First-principles data

Calculations on a MgGe2O5(100) slab (No. 2) (terminated by O over Mg) with r²SCAN yield a filled surface-state position with respect to the VB maximum of 0.56 eV and a half the trace of the surface stress tensor (tensile positive) of 1.5 N/m.
With r²SCAN, we obtain for the (10-11) surface of Ba3(AsO4)2 (R-3m) (ending in half a plane of Ba over Ba and O) a filled surface-state position with respect to the VB maximum of 0.22 eV and a half the trace of the surface stress tensor (tensile positive) of 0.6 N/m.
With r²SCAN, we obtain for a Ba2Ti7O16(11-23) slab (No. 148) (terminated by 2 O over 3 O) a filled surface-state position with respect to the VB maximum of 0.18 eV and a half the trace of the surface stress tensor (tensile positive) of 1.9 N/m.
With r2SCAN+U, we obtain for a Cs2KMoF6(110) slab (No. 225) (terminated by 2 F over Cs2KMoF2) a filled surface-state position with respect to the VB maximum of 0.64 eV, an unoccupied surface-state depth (Ec − Ess) of 0.45 eV and a half the trace of the surface stress tensor (tensile positive) of 0.0 N/m.
Calculations on the (110) surface of La2WO6 (Pmn21) (ending in O over 2 O, half a plane of W, La2O, 2 O, O and LaO2) with r²SCAN yield a filled surface-state position with respect to the VB maximum of 0.42 eV and a half the trace of the surface stress tensor (tensile positive) of 0.6 N/m.
Calculations on the (11-2) surface of lanthanum orthoantimonate (LaSbO4) (No. 14) (terminated by a half layer of O over O, 2 O, a half layer of O and Sb2O) with r²SCAN yield a filled surface-state position with respect to the VB maximum of 0.42 eV, an unoccupied surface-state depth (Ec − Ess) of 0.10 eV and a half the trace of the surface stress tensor (tensile positive) of 1.8 N/m.
With r²SCAN, we obtain for the (010) surface of In2O3 (Pbca) (ending in O over O and O) a filled surface-state position with respect to the VB maximum of 0.77 eV and a half the trace of the surface stress tensor (tensile positive) of 2.3 N/m.
With r²SCAN, we obtain for the (010) surface of strontium magnesium fluoride (SrMgF4) (No. 63) (terminated by 2 F over Sr) a filled surface-state position with respect to the VB maximum of 0.71 eV and a half the trace of the surface stress tensor (tensile positive) of 0.8 N/m.
With r2SCAN+U, we obtain for a MnPO4·H2O(001) slab (No. 15) (terminated by a half layer of Mn over O) a filled surface-state position with respect to the VB maximum of 0.31 eV, an unoccupied surface-state depth (Ec − Ess) of 0.21 eV and a half the trace of the surface stress tensor (tensile positive) of -0.6 N/m.
With r²SCAN, we obtain for the (010) surface of yttrium disilicate (Y2Si2O7) (No. 62) (terminated by Y over 2 O) a filled surface-state position with respect to the VB maximum of 0.19 eV, an unoccupied surface-state depth (Ec − Ess) of 2.41 eV and a half the trace of the surface stress tensor (tensile positive) of -0.8 N/m.
With r2SCAN+rVV10, we obtain for a SnN2Se2(100) slab (No. 12) (terminated by Se over N) a filled surface-state position with respect to the VB maximum of 0.17 eV and a half the trace of the surface stress tensor (tensile positive) of 0.4 N/m.
Calculations on a SrSiTeO6(11-20) slab (No. 149) (terminated by O over O and O) with r²SCAN yield a filled surface-state position with respect to the VB maximum of 1.13 eV, an unoccupied surface-state depth (Ec − Ess) of 0.77 eV and a half the trace of the surface stress tensor (tensile positive) of 1.1 N/m.
Calculations on a KPrS2(10-14) slab (No. 166) (terminated by S over KPr) with r2SCAN+rVV10 (remark: 4f levels left out) yield a filled surface-state position with respect to the VB maximum of 0.17 eV and a half the trace of the surface stress tensor (tensile positive) of 0.5 N/m.
Calculations on a Ba2Nb6O15(TeO3)2(20-1) slab (No. 12) (terminated by a half layer of O over O) with r²SCAN yield a filled surface-state position with respect to the VB maximum of 0.28 eV and a half the trace of the surface stress tensor (tensile positive) of 0.0 N/m.
With r²SCAN, we obtain for a CuAuF4(001) slab (No. 2) (terminated by Au over F) a filled surface-state position with respect to the VB maximum of 0.36 eV and a half the trace of the surface stress tensor (tensile positive) of -1.1 N/m.
With r2SCAN+rVV10, we obtain for the (011) surface of Th(C2O4)2·2H2O (C2/c) (ending in 4 O over O) a filled surface-state position with respect to the VB maximum of 0.49 eV, an unoccupied surface-state depth (Ec − Ess) of 0.17 eV and a half the trace of the surface stress tensor (tensile positive) of 0.8 N/m.